Simulation summary

| Compound | Case | Method | Remark | ¹⁷O isotropic hyperfine coupling constant [MHz] | Principal ¹⁷O HFCC (smallest in magnitude) [MHz] | ¹⁷O HFC tensor principal value of intermediate magnitude [MHz] | Principal ¹⁷O hyperfine coupling constant of largest magnitude [MHz] |
|---|---|---|---|---|---|---|---|
| amorphous InGaZnO4 of low density (5.53 g/cm³) | O atom (neighbours Ga at 1.85 Å (which has 4 O), Ga at 1.86 Å (3 O), In at 2.22 Å (5 O); 3.1 Å from the defect) at an O vacancy (charge +1; the missing O was bonded to 2 In and 1 Ga; nearest metals Ga at 1.8 Å, In at 2.4 Å, In at 3.0 Å, Zn at 3.1 Å and In at 3.4 Å) | r²SCAN | not checked against measurements; a learned potential made the glass; it may ionize in a larger cell; this form is never the stable one in HSE06 | -78.1 | -71.7 | -72.0 | -90.6 |
| amorphous form of Ga2O3 | O atom (neighbours Ga at 1.86 Å (which has 4 O), Ga at 1.92 Å (4 O), Ga at 1.99 Å (5 O); 2.9 Å from the defect) at an O vacancy (charge +1; the missing O was bonded to 3 Ga; nearest metals Ga at 1.7 Å, Ga at 2.0 Å, Ga at 2.3 Å, Ga at 3.3 Å and Ga at 3.3 Å) | r²SCAN | not checked against measurements; a learned potential made the glass; this form is never the stable one in HSE06 | -66.1 | -56.6 | -56.6 | -85.2 |